First-principles data

## alpha-quartz SiO2 (P3221), Pt on Si's site
r2SCAN with HSE06 band edges results
300 K emission peak width (FWHM) for capture of a CBM electron by the 0 charge state: 0.74 eV

## Y₃ScO₆ (R-3), oxygen vacancy (V_O), at (0.03, 0.21, 0.4), Wyckoff 18f
r2SCAN with HSE06 band edges results
remark: further charges may be stable
emission FWHM at room temperature for hole capture in charge state +1: 0.65 eV

## α-AgGaO₂ (R-3m), antisite silver on the gallium sublattice (Ag_Ga)
HSE06 results
emission FWHM at room temperature for hole capture in charge state -1: 0.50 eV

## zinc-blende GaAs (F-43m), Ga on As's site
r2SCAN with HSE06 band edges results
remark: further charges may be stable
300 K emission peak width (FWHM) for capture of a CBM electron by the 0 charge state: 0.20 eV

## BeZnSi₂P₄ (I-4), antisite silicon on the beryllium sublattice (Si_Be)
r2SCAN with HSE06 band edges results
remark: further charges may be stable
emission FWHM at room temperature for hole capture in charge state +1: 0.29 eV

## ceria (CeO₂), substitutional carbon on the oxygen site (C_O)
r2SCAN with HSE06 band edges results
remark: further charges may be stable
emission FWHM at room temperature for hole capture in charge state -1: 0.43 eV

## BiMgVO5 (P21/c), Cr on Mg's site
r2SCAN with HSE06 band edges results
remark: further charges may be stable
300 K emission peak width (FWHM) for capture of a CBM electron by the +2 charge state: 0.62 eV

## Ca2Ge3O8 (C2/m), Co on Ge's site, site 2a at 0 0 0
r2SCAN with HSE06 band edges results
emission FWHM at room temperature for hole capture in charge state -1: 0.57 eV

## cubic La₂O₃, oxygen vacancy (V_O)
DD-RSH-CAM results
emission FWHM at room temperature for hole capture in charge state +1: 0.55 eV

## InAlTe3 (Cc), Dy on In's site
r2SCAN+rVV10 with HSE06 band edges results
emission FWHM at room temperature for hole capture in charge state -2: 0.43 eV

## Si2ON2 (Cmc21), interstitial Au
HSE06 results
remark: further charges may be stable
emission FWHM at room temperature for hole capture in charge state 0: 0.69 eV

## Sr₃As₄ (Fdd2), substitutional silicon on the arsenic site (Si_As), Wyckoff site 16b, x = 0.09, y = 0.5, z = 0.0
r2SCAN+rVV10 with HSE06 band edges results
emission FWHM at room temperature for hole capture in charge state -1: 0.25 eV